When As2 Hf1 Ni1 (#194) is calculated with r2SCAN+rVV10, the magnetic moment is 0.00 μB/atom.

When Hf1 Li4 Lu7 N1 O23 Ta4 (#1) is calculated with DFT-r2SCAN, the magnetic moment is 0.00 μB/atom.

We ran DFT-r2SCAN on Mn1 Ni1 Sc6 (#11) and found that its magnetic moment is 0.00 μB/atom.

We ran DFT-r2SCAN on O6 Sb1 Y3 (#199) and found that its magnetic moment is 0.00 μB/atom.

We ran r2SCAN+rVV10 on K2MnTe2 (Ibam) and found that its magnetic moment is 0.00 μB/atom.

When H7 Lu1 Mg1 Ti1 (#166) is calculated with r2SCAN+rVV10, the magnetic moment is 0.00 μB/atom.

We ran r2SCAN+rVV10 on Cu3 N3 Nb2 S1 (#4) and found that its magnetic moment is 0.00 μB/atom.

When Au1 Hg1 Na2 Sb1 Te1 (#187) is calculated with r2SCAN+rVV10, the magnetic moment is 0.00 μB/atom.

When N5 Nb1 W1 Zr1 (#4) is calculated with DFT-r2SCAN, the magnetic moment is 0.00 μB/atom.

When Fe1 Mo3 O6 (#45) is calculated with r2SCAN+U (remark: the magnetic order is undecided), the magnetic moment is 0.00 μB/atom.

When Os1 Re1 Ta1 (#107) is calculated with DFT-r2SCAN, the magnetic moment is 0.00 μB/atom.

When Cr2 O10 Si1 Ti3 (#5) is calculated with DFT-HSE06, the magnetic moment is 0.00 μB/atom.

We ran r2SCAN+rVV10 on Cl6 Re1 Sn1 (#147) and found that its magnetic moment is 0.00 μB/atom.

When Ba2GaSe3 (Cmce) is calculated with DFT-r2SCAN, the magnetic moment is 0.00 μB/atom.

When lithium niobate-type magnesium metagermanate is calculated with DFT-r2SCAN, the magnetic moment is 0.00 μB/atom.

We ran DFT-r2SCAN on Co1 Fe1 Si1 Ti2 (#8) and found that its magnetic moment is 0.33 μB/atom.

When SmRu2Al10 (Cmcm) is calculated with DFT-r2SCAN (remark: 4f moments left out), the magnetic moment is 0.00 μB/atom.

We ran r2SCAN+rVV10 on Cu1 Nb1 Sb1 Si1 (#99) and found that its magnetic moment is 0.00 μB/atom.

We ran DFT-r2SCAN on O6 Si1 Sn1 Zr1 (#12) and found that its magnetic moment is 0.00 μB/atom.

We ran r2SCAN+rVV10 on RuPd3P5 (P63/mmc) and found that its magnetic moment is 0.00 μB/atom.

When Ga2 Ge1 N4 Zn1 (#7) is calculated with DFT-r2SCAN, the magnetic moment is 0.00 μB/atom.

We ran r2SCAN+rVV10 on Ni3GeS5 (P212121) and found that its magnetic moment is 0.00 μB/atom.

We ran r2SCANh on K1 O6 Ru1 Sr1 Ti1 (#216) and found that its magnetic moment is 0.00 μB/atom.

We ran r2SCAN+rVV10 on Nb1 Sc1 Se4 (#1) (remark: the magnetic order is undecided) and found that its magnetic moment is 0.15 μB/atom.

When B3 Ti7 (#11) is calculated with DFT-r2SCAN, the magnetic moment is 0.00 μB/atom.

When Bi3 Ru1 (#62) is calculated with r2SCAN+rVV10, the magnetic moment is 0.00 μB/atom.

When Al1 N5 Ni2 Zr2 (#12) is calculated with DFT-r2SCAN, the magnetic moment is 0.00 μB/atom.

We ran r2SCAN+rVV10 on CaC2As2 (P-1) and found that its magnetic moment is 0.00 μB/atom.

When ZrVSbO7 (Cc) is calculated with r2SCAN+rVV10, the magnetic moment is 0.00 μB/atom.

When LaAl4Si3 (P-3) is calculated with DFT-r2SCAN, the magnetic moment is 0.00 μB/atom.

When Ag1 Ca1 Cl4 Cu1 (#123) is calculated with DFT-r2SCAN, the magnetic moment is 0.00 μB/atom.

When U2OsGa3 (P63/mmc) is calculated with DFT-r2SCAN, the magnetic moment is 0.97 μB/atom.